Simulation summary

## Th2SiGeO8 (I-4m2)
MACE-MPA-0 (machine-learned potential) results
bulk modulus: 152 GPa

## Sn2Ni3Sb2 (C2/m)
PET-OMat-S (machine-learned potential) results
bulk modulus: 95 GPa

## Al2Sc2GaYN6 (C2)
MACE-MPA-0 (machine-learned potential) results
bulk modulus: 193 GPa

## Nb6AsP5 (Imm2)
SevenNet-l3i5 (machine-learned potential) results
bulk modulus: 182 GPa

## In5P4As (R3m)
GFN1-xTB (tight binding) results
bulk modulus: 64 GPa

## HfGeZrTiO8 (P2)
PBEsol+U results
bulk modulus: 185 GPa

## Sn2CuAu (Pnnm)
SevenNet-l3i5 (machine-learned potential) results
bulk modulus: 75 GPa

## GaIn3P2As2 (Fmm2)
PBE results
bulk modulus: 56 GPa

## AlGa2AsSb2 (P3m1)
PBE results
bulk modulus: 51 GPa

## palladium (Fm-3m)
EAM (force field) results
bulk modulus: 195 GPa
observed: bulk modulus 187 GPa (fcc, 298 K, annealed)

## FeNiTlS2 (I-4m2)
SevenNet-0 (machine-learned potential) results
remark: not the ground state
bulk modulus: 37 GPa

## Mo3TiN2 (Imm2)
MACE-MPA-0 (machine-learned potential) results
bulk modulus: 259 GPa

## PdNiPt2Si4 (Pm)
PET-OMat-S (machine-learned potential) results
bulk modulus: 162 GPa

## Ni3Co3PdFe2 (P31m)
EAM (force field) results
bulk modulus: 157 GPa

## Pb6TeS2Se3 (Cm)
PET-OMAD-S (machine-learned potential) results
bulk modulus: 38 GPa

## BiSb3Se2Te4 (Cm)
PET-OMat-S+D3(BJ) (machine-learned potential) results
bulk modulus: 27 GPa

## PtPdTe4 (P21/c)
PET-MAD-S 1.6 (machine-learned potential) results
bulk modulus: 75 GPa

## AlWN2 (P3m1)
PBEsol results
bulk modulus: 255 GPa

## SnGe2Si9 (P31m)
MACE-MPA-0 (machine-learned potential) results
bulk modulus: 82 GPa

## Ta3Ge4Si2 (C2)
PET-OMat-S (machine-learned potential) results
bulk modulus: 160 GPa

## GaAl2In5P3Sb5 (Pm)
SevenNet-l3i5 (machine-learned potential) results
bulk modulus: 46 GPa

## V2TiHfO8 (Pm)
MACE-MPA-0 (machine-learned potential) results
bulk modulus: 77 GPa

## GaInS3 (R3c)
PBE+D3 results
bulk modulus: 76 GPa

## Cu5Pt (C2/m)
MACE-MPA-0 (machine-learned potential) results
bulk modulus: 147 GPa